DFT results

Calculations on an N-vacancy–2H complex near the interface of an Al2O3 overlayer on GaN(0001) (6.2 Å from the Al2O3/N-face GaN(000-1) interface (interface 2), on the GaN side) with HISS (remark: one site in one model; not checked against measurements) yield a binding energy (positive if bound) relative to 2 free H atoms (charge +2 before and after) of 3.88 eV, a binding energy (positive if bound) relative to 2 free H atoms (charge +1 before and after) of 4.39 eV, a binding energy (positive if bound) relative to 2 free H atoms (charge 0 before and after) of 4.03 eV, a binding energy (positive if bound) relative to 2 free H atoms (charge -1 before and after) of 4.09 eV, a binding energy (positive if bound) relative to 2 free H atoms (Fermi level at mid-gap of GaN) of 4.39 eV and a binding energy (positive if bound) relative to 2 free H atoms (Fermi level at the CBM of GaN) of 4.09 eV. Calculations on a Si vacancy with added 2 H near the interface of pseudomorphic Si0.75Ge0.25 on Si(001) (distance from interface 1 into the Si0.75Ge0.25: 3.4 Å) with HSE06 (remark: one site in one model; a nearby site is lower; a lower state of another sort isn't counted; not checked against measurements) yield a binding energy (positive if bound) relative to 2 free H atoms (charge 0 before and after) of 6.00 eV, a binding energy (positive if bound) relative to 2 free H atoms (charge -1 before and after) of 5.89 eV and a binding energy (positive if bound) relative to 2 free H atoms (Fermi level at the VBM of Si0.75Ge0.25) of 6.00 eV. With r2SCAN, we obtain for O vacancy with 2 added H atoms near the amorphous SiO2/amorphous InGaZnO4 interface (depth in a-InGaZnO4 = 6.3 Å, relative to interface 2) (remark: one site in one model; an unsure charge correction; a lower structure may be missing; the passivant doesn't stay bonded at the defect; includes a wider rearrangement of the stack; its depth differs with its charge; not checked against measurements) a binding energy (positive if bound) relative to 2 free H atoms (Fermi level at the VBM of amorphous InGaZnO4) of 8.98 eV, a binding energy (positive if bound) relative to 2 free H atoms (Fermi level at mid-gap of amorphous InGaZnO4) of 7.47 eV and a binding energy (positive if bound) relative to 2 free H atoms (Fermi level at the CBM of amorphous InGaZnO4) of 5.96 eV. Calculations on O vacancy with 2 added H atoms near the amorphous HfO2/amorphous InGaZnO4 interface (depth in a-InGaZnO4 = 2.0 Å, relative to interface 2) with HSE06 (remark: one site in one model; a nearby site is lower; a lower state of another sort isn't counted; a lower structure may be missing; the passivant doesn't stay bonded at the defect; not checked against measurements) yield a binding energy (positive if bound) relative to 2 free H atoms (charge +2 before and after) of 5.17 eV, a binding energy (positive if bound) relative to 2 free H atoms (Fermi level at the VBM of amorphous InGaZnO4) of 10.59 eV, a binding energy (positive if bound) relative to 2 free H atoms (Fermi level at mid-gap of amorphous InGaZnO4) of 7.97 eV and a binding energy (positive if bound) relative to 2 free H atoms (Fermi level at the CBM of amorphous InGaZnO4) of 5.35 eV.